DFT results

When the (010) surface of PtNiCu6 [C2/m] (5.5 Å film) is calculated with GGA-PBEsol (remark: doubtful), the N(E) within ~0.2 eV of EF is 0.622 states/eV per atom.
We ran r²SCAN+SOC on InMgCa [P-62m] (remark: doubtful) and found that its N(E) within ~0.2 eV of EF is 0.517 states/eV per atom.
When NiMgP(1 0 0) surface [P4/nmm] (7.5 Å thick film) is calculated with HSE, the N(E) within ~0.2 eV of EF is 0.372 states/eV per atom.
When GaCo6Fe5(0 0 1) surface [Immm] (17.9 Å thick film) is calculated with GGA-PBEsol, the N(E) within ~0.2 eV of EF is 0.647 states/eV per atom, the spin polarisation near the Fermi level is -46.31 % and the largest atomic spin magnetic moment is 2.884 μB.
When the (110) surface of VAgAl2 [P4/mmm] (7.8 Å film) is calculated with GGA-PBEsol, the N(E) within ~0.2 eV of EF is 0.607 states/eV per atom.
We ran LDA on Sn6CuAu5(10-10) surface [P-31m] (19.3 Å thick film) (remark: doubtful) and found that its N(E) within ~0.2 eV of EF is 0.410 states/eV per atom.
When a (010) film of CrV (film thickness ~10 Å, {110}-oriented with respect to the parent cubic axes, W in place of the outermost Cr) is calculated with GGA-PBEsol, the N(E) within ~0.2 eV of EF is 0.795 states/eV per atom.
When ReMoS3Se [Cm] is calculated with optB88-vdW, the N(E) within ~0.2 eV of EF is 0.499 states/eV per atom.
When a (0001) film of CoNi2 (about 12 Å thick ({111} on the underlying cubic axes), with Cu for the outermost Ni) is calculated with BLYP, the N(E) within ~0.2 eV of EF is 1.069 states/eV per atom, the spin polarisation near the Fermi level is -68.77 % and the largest atomic spin magnetic moment is 1.624 μB.
When CoRuZrSc(1 1 0) surface [P4mm] (9.0 Å thick film) is calculated with GGA-PBEsol, the N(E) within ~0.2 eV of EF is 0.892 states/eV per atom.
We ran GGA-PBEsol on TiMn2S4(0 1 0) surface [C2/m] (6.6 Å thick film) and found that its N(E) within ~0.2 eV of EF is 0.606 states/eV per atom, its spin polarisation near the Fermi level is -26.03 % and its largest atomic spin magnetic moment is 3.154 μB.
We ran GGA-PBEsol on a (110) film of ZnPd2Fe (thickness ~8 Å, Ag replacing the outermost Zn atoms) and found that its N(E) within ~0.2 eV of EF is 0.663 states/eV per atom and its largest atomic spin magnetic moment is 3.145 μB.